First-principles data

1. Al₃As₅In₅P₃ in Pm, neutral As antisite on the P site (next to 3 Al and 1 In), 32-atom cell, chemical potentials of the pure elements: BEEF-vdW (remark: doubtful: it includes the strain energy of another functional's geometry) defect formation energy 0.21 eV
2. palmierite-type strontium orthovanadate: MS0 (remark: doubtful: it includes the strain energy of another functional's geometry) formation enthalpy -3.04 eV per atom
3. Ba4PdCuZn2 in P-6m2: vdW-DF3-opt1 density of states within about 0.4 eV of the Fermi energy 0.869 states/eV per atom
4. SbSe₂ in C2/m, sheet, 2 layers thick: HSE06+D3 cleavage energy E_cl 0.26 J/m²
5. Y3PtAu2In3 in P31m: SCAN+rVV10 density of states within about 0.4 eV of the Fermi energy 0.468 states/eV per atom
6. Pt₅SSe₃ in P1: DFT (r2SCAN) density 12.55 g/cm³, ⟨d_NN⟩ 2.407 Å, unit-cell parameter a 4.611 Å, cell length b 6.566 Å, c-axis length 11.11 Å, mean separation ⟨d⟩ between selenium and its 4 closest neighbors 2.496 Å
7. Hf₅In₄Nb₃ in Cm: DFT (r2SCAN) (remark: doubtful: the average over energy may be far from the value at the Fermi level itself, and can even change the other way) density of states within about 0.4 eV of the Fermi energy 0.744 states/eV per atom
8. ordered Sn₀.₂₅Ge₁.₇₅Te in Cm: rVV10 formation enthalpy 0.02 eV per atom